Calculated properties

cubic Cu in Fm3̄m, cubic, atomic P adsorbate on the (111)-oriented surface, A step (close-packed, square microfacet) on (557), unreconstructed, 12.4-Å-wide terraces, 1 P/7.6 Å of step at the step, P–Cu coordination 2 (foot) + 2 (edge) + 1 (terrace) by PBEsol (remark: not checked against measurements) => energy relative to the most stable terrace site -0.96 eV